Calculated properties

## am-InGaZnO4, O atom (bonded to 1 In, 1 Ga and 1 Zn; 2.93 Å from the defect) at interstitial H (charge -1; as H on metal; nearest metals In at 1.8 Å, Zn at 2.0 Å, Ga at 2.9 Å, Ga at 3.0 Å and Ga at 3.2 Å)
HSE06 on r²SCAN geometries results
remark: such values missed their lab check; a learned potential made the glass; usually not the lowest form at this charge; includes a lasting rearrangement of the glass
¹⁷O quadrupolar coupling constant C_Q: 5.41 MHz